Calculated properties

HSE06 gives a silicon-for-oxygen substitution in cubic Dy2O3 (remark: the host's gap may be too narrow; 4f levels left out) a (4+/3+) charge transition level above the VBM of 3.19 eV, a (4+/3+) charge transition level below the CBM of 2.28 eV, a (0/2-) charge transition level above the VBM of 4.82 eV and a (0/2-) charge transition level below the CBM of 0.65 eV.

r2SCAN + SOC + Boltzmann transport with a constant mean free path gives HfNiSi (space group Pnma) (r2SCAN structure, axes b < a < c) (remark: the same calculation in r2SCAN missed its lab check; a component's sign depends on the scattering that is assumed) a weak-field ordinary Hall coefficient at 295 K with the magnetic field along the a axis of -159 ×10⁻¹⁰ m³/C, a normal Hall coefficient at 295 K (low field along b, negative for n-type conduction) of 3.34 ×10⁻¹⁰ m³/C, a normal Hall coefficient at 295 K in a weak magnetic field parallel to c (negative for n-type conduction) of 60.5 ×10⁻¹⁰ m³/C and an orientation-averaged normal Hall coefficient at 295 K (low field, negative for n-type conduction) of -31.8 ×10⁻¹⁰ m³/C.

HSE06 gives Si on Ga's site next to a vacancy of P in zinc-blende GaP (space group F-43m) (in its lowest form at each charge) (remark: the pair may not be bound; not checked against measurements) a (2+/0) charge transition level above the VBM of 0.86 eV, a linear pressure coefficient of ε(+2/0) − E_VBM of -53 meV/GPa and a pressure coefficient of the depth of the (+2/0) charge transition level below the conduction band edge of 33 meV/GPa.

r2SCAN on r2SCAN+rVV10 geometries gives Ta in place of Hf paired with N in place of O at the 180° domain wall on (010) in polar orthorhombic (Pca21) Hf0.5Zr0.5O2 (with the tetragonal pattern reversed and the polar layers in register, which is locally Pbca, cations ordered in planes that alternate along c, charge 0, defect at (0, 0, 0) and (0.25, -0.25, -0.25) of the non-polar parent's cell, 3-fold O site, one defect per 53 Å² of wall) (remark: not checked against measurements) a defect-to-DW binding energy (positive means attraction) of -0.004 eV and a magnitude of the defect energy difference between the two domains of 0.369 eV.